compound & system & theory & density of states within about 0.2 eV of the Fermi level [states/eV per atom] \\
\hline
NbAsP & (100)-cut slab, about 8 Å thick (on the ordered crystal's own axes), with Sb for the outermost As & LDA & 0.468 \\